Simulation summary

first transition state in the aqueous cleavage of the Si-O bond of Si(OH)F2-OSiH3 (a cluster model of SiO2) by NH2OH (by its O), 3 further explicit waters, etchant at 1 mol/L, associative path; at this point: Si-O forms | ωB97M-V/SMD//B3LYP-D4 | Wiberg index of the scissile Si–O bond to the leaving group: 0.72 | IAO partial charge of the central Si: 1.99 e | IAO charge on the leaving O: -1.02 e | bond order (Wiberg) of the nascent Si–O bond: 0.22
first saddle point on the reaction path for Si–O bond rupture by H2SO4 in water-solvated SiF3-OSiH3 (cluster model for SiO2), 3 further explicit waters, etchant at 1 mol/L, its parts already together, associative path; at this point: Si-O forms | ωB97M-V/SMD//B3LYP-D4 | Wiberg index of the scissile Si–O bond to the leaving group: 0.75 | IAO partial charge of the central Si: 2.05 e | IAO charge on the leaving O: -1.01 e | bond order (Wiberg) of the nascent Si–O bond: 0.26